CdGeAsSb in Cc, +2% biaxial strain in the (100) plane by PET-OMat-S (machine-learned potential) (remark: without LO-TO splitting) => top zone-centre optical mode 223 cm⁻¹
Nb2Ta2CN3 in Pm by LDA (remark: doubtful: it includes the strain energy of another functional's geometry) => formation energy from the elements -1.3 eV atom⁻¹
Ba2CaB2Se4O2 in P-1 by r2SCAN (remark: doubtful) => hole conductivity effective mass (directional harmonic mean) 1.651 m_0
TaPdGe in P-62m by PBEsol => atomic volume 16 Å3/atom
RbRhTe2 in R-3m by HSE06 => calculated energy gap 1.0 eV
ordered Sn0.5Ge3.5C in I-4m2 by LDA => bulk modulus B0 91 GPa
Ba2PbSnSe3S in Pm by PBEsol (remark: without LO-TO splitting) => top zone-centre optical mode 189 cm⁻¹
AgHg2AlO4 in I-42m by PBEsol => lowest zone-centre optic mode frequency (negative when imaginary) -53.48 cm⁻¹
Cd3ZnTe3S in Pmm2, -2% uniaxial strain along [001] by Stillinger-Weber (force field) => strain energy 1.735 meV per atom, uniaxial stress (+ tensile, − compressive) -0.925 GPa
YAuNi in Imma by PBEsol => formation energy from the elements -0.5 eV atom⁻¹
Sr2SCl2 in R-3m, on the lattice of Sr2SBr2 by HSE06+D3 (remark: without LO-TO splitting) => top zone-centre optical mode 236 cm⁻¹
Mg2BeS3 in Cc, +3% shear strain between [010] and [001] by HSE06+BSE => refractive index n at 589 nm with electron-hole interaction 2.362